{"compound": "a-InGaZnO4 at a low density of 5.53 g/cm³", "system": "O atom (of a hydroxyl; neighbours Zn at 2.03 Å (which has 4 O), Zn at 2.05 Å (4 O), In at 2.47 Å (6 O); H at 0.968 Å; 0.97 Å from the defect) at interstitial H (charge +1; as a hydroxyl; nearest metals Zn at 2.5 Å, Zn at 2.5 Å, In at 2.8 Å, Zn at 3.4 Å and In at 3.5 Å), convolved with a 1 eV broadening function, energies calibrated on the observed peak of ZnO", "method": "LAK with a full core hole on r²SCAN geometries", "remark": "not checked against measurements; a learned potential made the glass", "O K-edge XAS peak cross-section (1st of 3 peaks) [Mb]": 1.43, "O K-edge XANES peak height (absolute cross section, 2nd of 3 peaks) [Mb]": 0.87, "oxygen K-edge X-ray absorption cross section at peak 3 of 3 [Mb]": 0.44}